LAK on r2SCAN geometries gives a Ga atom (bonded to 4 O; 3.08 Å from the defect) at interstitial H (charge -1; as a hydroxyl; nearest metals Ga at 2.4 Å, In at 2.6 Å, Ga at 2.7 Å, Ga at 2.9 Å and Zn at 3.1 Å) in amorphous InGaZnO4 (cooled at 3 K/ps) (remark: such values missed their lab check; a learned potential made the glass; metals trap two of the electrons, and in HSE06 such forms are almost never as stable as charge +1) a ⁷¹Ga quadrupolar coupling constant C_Q of 20.8 MHz.